{"formula": "bare (111)-oriented nickel surface", "case": "ordered monolayer of the thiol C6HF5S (R-SH → RS* + ½ H2, R = pentafluorophenyl), 3.21 molecules/nm², 2 per cell", "xc": "optB88-vdW on rev-vdW-DF2 geometries", "remark": "this kind of calculation missed its lab check; such changes were mostly too negative; noisy by about 0.05 eV", "work function change upon coating [eV]": -0.10}
{"formula": "bare WC(0001), ending in W", "case": "ordered monolayer of the thiol C8H18S (R-SH → RS* + ½ H2, R = octyl), 5.47 molecules/nm², 2 per cell", "xc": "optB88-vdW on rev-vdW-DF2 geometries", "remark": "not checked against measurements", "reaction energy per molecule relative to the uncoated surface and gas-phase molecules (negative = favorable) [eV]": -2.99}
{"formula": "chlorine-modified silicon (100) (starting surface: clean, p(2×2) asymmetric dimers, amount added: 13.5 atoms/nm²)", "case": "recoil ejection of SiCl3 from the surface, entire SiCl₃ fragment knocked perpendicularly away from the surface, initially held by 1 Si–Si bond with its Si atom 1.88 Å lower than the highest atom, lateral cell area 1.18 nm², 0 K", "xc": "DFT (r2SCAN)", "remark": "this method missed its lab check on differences between elements' cohesive energies", "energy to remove a neutral SiCl₃ fragment to infinity without any relaxation [eV]": 2.68}
{"formula": "alpha-Al2O3", "sg": "R-3c", "case": "Ca on Al's site next to Ge on Al's site, charge 0", "xc": "DFT (r2SCAN)", "remark": "such values missed their lab check, which had only other elements", "initial-state Al 2p core-level shift (CLS) in binding energy vs. pristine bulk, mean over 2 atoms 2.9 Å from the defect centre [eV]": -0.04, "initial-state Al 2p core-level shift (CLS) in binding energy vs. pristine bulk, mean over 3 atoms 3.0 Å from the defect centre [eV]": 0.01}